Computed values

1. amorphous In-Ga oxide (In:Ga = 2:1), O atom (bonded to 3 In; 2.95 Å from the defect) at an O vacancy (charge +2; the missing O was bonded to 2 In and 1 Ga; nearest metals Ga at 2.1 Å, In at 2.3 Å, In at 2.4 Å, In at 3.4 Å and In at 3.6 Å): DFT (r2SCAN) (remark: not checked against measurements; a learned potential made the glass; without the cell's charged background, about 0.2 eV higher per unit of positive charge; with the core hole its sign may differ) ΔE_B(O 1s, initial state) with respect to the pristine-film O average 0.21 eV, initial-state ΔBE(O 1s) vs. the same atom without the defect 0.50 eV
2. amorphous gallium zinc oxide with an atomic Ga:Zn ratio of 5:1, O atom (bonded to 2 Ga; to 3 Ga without the defect; 2.42 Å from the defect) at an O vacancy (charge +2; the missing O was bonded to 3 Ga; nearest metals Ga at 1.9 Å, Ga at 2.8 Å, Ga at 2.9 Å, Ga at 3.1 Å and Ga at 3.6 Å): DFT (r2SCAN) (remark: not checked against measurements; a learned potential made the glass; includes a lasting rearrangement of the glass; without the cell's charged background, about 0.2 eV higher per unit of positive charge; with the core hole its sign may differ) ΔE_B(O 1s, initial state) with respect to the pristine-film O average -1.04 eV, initial-state ΔBE(O 1s) vs. the same atom without the defect -1.28 eV
3. a-InGaZnO (In:Ga:Zn = 2:3:1), O atom (bonded to 1 In and 2 Ga; to 2 In and 2 Ga without the defect; 3.14 Å from the defect) at an O vacancy holding one H (charge +1; as H on metal; the missing O was bonded to 3 In; nearest metals In at 2.0 Å, In at 2.1 Å, In at 2.4 Å, Ga at 3.1 Å and Zn at 3.3 Å): DFT (r2SCAN) (remark: not checked against measurements; a learned potential made the glass; without the cell's charged background, about 0.2 eV higher per unit of positive charge; with the core hole its sign may differ) ΔE_B(O 1s, initial state) with respect to the pristine-film O average 0.63 eV, initial-state ΔBE(O 1s) vs. the same atom without the defect 0.03 eV
4. a-InGaZnO (In:Ga:Zn = 1:3:2), O atom (bonded to 1 Ga and 3 Zn; to 1 Ga and 2 Zn without the defect; 3.01 Å from the defect) at an O vacancy (charge +2; the missing O was bonded to 2 Ga and 1 Zn; nearest metals Ga at 1.9 Å, Zn at 2.1 Å, Ga at 2.6 Å, Ga at 3.2 Å and Zn at 3.3 Å): DFT (r2SCAN) (remark: not checked against measurements; a learned potential made the glass; without the cell's charged background, about 0.2 eV higher per unit of positive charge; with the core hole its sign may differ) ΔE_B(O 1s, initial state) with respect to the pristine-film O average -0.02 eV, initial-state ΔBE(O 1s) vs. the same atom without the defect 0.26 eV
5. amorphous In-Ga-Zn oxide (In:Ga:Zn = 3:2:1), O atom (of a hydroxyl; neighbours In at 2.17 Å (which has 6 O), In at 2.19 Å (6 O), In at 2.34 Å (5 O); H at 0.992 Å; 0.99 Å from the defect) at interstitial H (charge -1; as a hydroxyl; nearest metals In at 2.5 Å, In at 2.6 Å, Ga at 2.6 Å, In at 2.6 Å and In at 2.8 Å): DFT (r2SCAN) (remark: not checked against measurements; a learned potential made the glass; it may ionize in a larger cell; metals trap two of the electrons, and in HSE06 such forms are almost never as stable as charge +1; without the cell's charged background, about 0.2 eV higher per unit of positive charge; with the core hole its sign may differ) ΔE_B(O 1s, initial state) with respect to the pristine-film O average 0.63 eV, initial-state ΔBE(O 1s) vs. the same atom without the defect 0.67 eV
6. amorphous indium gallium oxide with an atomic In:Ga ratio of 3:1, O atom (neighbours Ga at 1.85 Å (which has 4 O), In at 2.14 Å (5 O), In at 2.18 Å (5 O); 2.61 Å from the defect) at an O vacancy (charge 0; the missing O was bonded to 3 In and 1 Ga; nearest metals In at 1.5 Å, In at 2.4 Å, Ga at 2.5 Å, In at 2.6 Å and In at 2.8 Å): DFT (r2SCAN) (remark: not checked against measurements; a learned potential made the glass; it may ionize in a larger cell; includes a lasting rearrangement of the glass; with the core hole its sign may differ) ΔE_B(O 1s, initial state) with respect to the pristine-film O average 0.36 eV, initial-state ΔBE(O 1s) vs. the same atom without the defect 0.66 eV
7. amorphous gallium zinc oxide with an atomic Ga:Zn ratio of 1:1, O atom (bonded to 4 Zn; 2.91 Å from the defect) at interstitial H (charge -1; as H on metal; nearest metals Zn at 1.7 Å, Zn at 1.8 Å, Zn at 2.3 Å, Zn at 2.4 Å and Zn at 2.7 Å): DFT (r2SCAN) (remark: not checked against measurements; a learned potential made the glass; usually not the lowest form at this charge; includes a lasting rearrangement of the glass; without the cell's charged background, about 0.2 eV higher per unit of positive charge; with the core hole its sign may differ) ΔE_B(O 1s, initial state) with respect to the pristine-film O average 0.27 eV, initial-state ΔBE(O 1s) vs. the same atom without the defect -0.16 eV
8. amorphous gallium zinc oxide with an atomic Ga:Zn ratio of 1:2, O atom (bonded to 1 Ga and 2 Zn; 2.81 Å from the defect) at interstitial H (charge -1; as a hydroxyl; nearest metals Zn at 2.4 Å, Zn at 2.4 Å, Zn at 2.7 Å, Zn at 2.9 Å and Ga at 3.3 Å): DFT (r2SCAN) (remark: not checked against measurements; a learned potential made the glass; metals trap two of the electrons, and in HSE06 such forms are almost never as stable as charge +1; includes a lasting rearrangement of the glass; without the cell's charged background, about 0.2 eV higher per unit of positive charge; with the core hole its sign may differ) ΔE_B(O 1s, initial state) with respect to the pristine-film O average -0.39 eV, initial-state ΔBE(O 1s) vs. the same atom without the defect 0.05 eV
9. amorphous indium gallium oxide with an atomic In:Ga ratio of 1:2, O atom (bonded to 1 In and 3 Ga; 3.88 Å from the defect) at an O vacancy (charge +2; the missing O was bonded to 3 In and 1 Ga; nearest metals Ga at 2.3 Å, In at 2.3 Å, In at 2.4 Å, In at 2.7 Å and Ga at 2.9 Å): DFT (r2SCAN) (remark: not checked against measurements; a learned potential made the glass; without the cell's charged background, about 0.2 eV higher per unit of positive charge; with the core hole its sign may differ) ΔE_B(O 1s, initial state) with respect to the pristine-film O average 0.37 eV, initial-state ΔBE(O 1s) vs. the same atom without the defect 0.07 eV
10. amorphous In-Ga-Zn oxide (In:Ga:Zn = 1:1:4), O atom (bonded to 1 In, 1 Ga and 1 Zn; 3.57 Å from the defect) at an O vacancy (charge +2; the missing O was bonded to 1 In and 2 Zn; nearest metals Zn at 1.9 Å, Zn at 2.2 Å, Zn at 2.6 Å, In at 3.0 Å and In at 3.4 Å): DFT (r2SCAN) (remark: not checked against measurements; a learned potential made the glass; without the cell's charged background, about 0.2 eV higher per unit of positive charge; with the core hole its sign may differ) ΔE_B(O 1s, initial state) with respect to the pristine-film O average -0.45 eV, initial-state ΔBE(O 1s) vs. the same atom without the defect -0.24 eV
11. In2O3 in the amorphous state, O atom (bonded to 3 In; 3.47 Å from the defect) at interstitial H (charge -1; as a hydroxyl; nearest metals In at 2.6 Å, In at 2.7 Å, In at 2.9 Å, In at 3.2 Å and In at 3.2 Å): DFT (r2SCAN) (remark: not checked against measurements; a learned potential made the glass; metals trap two of the electrons, and in HSE06 such forms are almost never as stable as charge +1; includes a lasting rearrangement of the glass; without the cell's charged background, about 0.2 eV higher per unit of positive charge; with the core hole its sign may differ) ΔE_B(O 1s, initial state) with respect to the pristine-film O average -0.18 eV, initial-state ΔBE(O 1s) vs. the same atom without the defect 0.06 eV
12. amorphous In-Zn oxide (In:Zn = 1:3), O atom (bonded to 2 In and 2 Zn; to 3 In and 2 Zn without the defect; 3.26 Å from the defect) at an O vacancy (charge +2; the missing O was bonded to 1 In and 3 Zn; nearest metals Zn at 2.3 Å, In at 2.3 Å, Zn at 2.6 Å, Zn at 2.7 Å and Zn at 2.7 Å): DFT (r2SCAN) (remark: not checked against measurements; a learned potential made the glass; without the cell's charged background, about 0.2 eV higher per unit of positive charge; with the core hole its sign may differ) ΔE_B(O 1s, initial state) with respect to the pristine-film O average 0.05 eV, initial-state ΔBE(O 1s) vs. the same atom without the defect -0.10 eV